DFT results

| Crystal | Symmetry | Theory | Remark | Result |
|---|---|---|---|---|
| ScCu<sub>5</sub> | P6/mmm, #191 | SevenNet-0 (machine-learned potential) | - | volume 14.1 Å³/atom |
| RbCO3 | R-3c | HSE | - | bulk modulus 14 GPa |
| Ca<sub>2</sub>SnPtO<sub>6</sub> | C2/m, #12 | HSE | doubtful: it includes the strain energy of another functional's geometry | energy of mixing from CaPtO3 and CaSnO3 in the Cmcm structure 8.192 meV/atom |
| AlSBr | Pmn2<sub>1</sub>, #31 | HSE06+D3 | - | calculated band gap 3.85 eV |